Simulation summary

Meep, on r²SCAN run on Ca3YSi4 (space group Pmm2) finished: wire-grid extinction ratio (ER) at λ = 365 nm = 31.8 dB, pass-axis transmittance of the wire grid at 365 nm = 65 %
Meep, on r²SCAN run on Ba4Cu3Si20 (space group Pm-3n) finished: wire-grid extinction ratio (ER) at λ = 365 nm = 46.6 dB, pass-axis transmittance of the wire grid at 365 nm = 61 %